Calculated properties

ordered Cs0.5Rb0.5HBr2 (I422, tetragonal)
functional: r²SCAN
ε_s: 8